Q: What does DD-r2SCAN give for the B–vacancy pair (V_Ge–B_Ge) in germanium (Ge) (N↑ − N↓ equivalent to 1 μB at q = -2 and 0 μB at q = -3) (remark: the pair isn't bound at some charges; less sure for a partly filled level; depends on the cell's size)?
A: The ε(3-/2-) − Ev is 0.59 eV and the Ec − ε(3-/2-) is 0.11 eV.

Q: What does r2SCAN give for a substitutional Zn impurity at the Si site in 4H-carborundum (h configuration on the Si sublattice, M(q = +1) = 3 μ_B, M(q = 0) = 2 μ_B) (remark: the spin is unsure; one charge would lose its carrier to a band; this method missed its lab check)?
A: The ε(0/1+) − Ev is -0.02 eV and the Ec − ε(0/1+) is 2.62 eV.